* AgZnGaTe3 (Cm): r2SCAN+rVV10 n(Ag 4d) per atom summed over filled states 9.9, occupied Ag 4d band centre relative to the VBM -4.15 eV, n(Zn 3d) per atom summed over filled states 10, occupied Zn 3d band centre relative to the VBM -7.51 eV, n(Ga 4s) per atom summed over filled states 1.2, occupied Ga 4s band centre relative to the VBM -7.64 eV
* Cr<sub>2</sub>MnSe<sub>3</sub>S (Cm, monoclinic): DFT (r2SCAN) n(Mn 3d) per atom summed over filled states 5.3, occupied Mn 3d band centre relative to the VBM -3.17 eV, n(Cr 3d) per atom summed over filled states 4.7, occupied Cr 3d band centre relative to the VBM -2.34 eV, n(Se 4p) per atom summed over filled states 4.7, occupied Se 4p band centre relative to the VBM -3.10 eV
* lanarkite-type lead oxymolybdate: DFT (r2SCAN) n(O 2p) per atom summed over filled states 4.8, occupied O 2p band centre relative to the VBM -2.63 eV
* ThCaSi<sub>2</sub>O<sub>7</sub> (C2, monoclinic): DFT (r2SCAN) n(Th 6d) per atom summed over filled states 1.3, occupied Th 6d band centre relative to the VBM -2.88 eV, n(Th 5f) per atom summed over filled states 0.6, occupied Th 5f band centre relative to the VBM -1.60 eV, n(Si 3p) per atom summed over filled states 0.9, occupied Si 3p band centre relative to the VBM -3.66 eV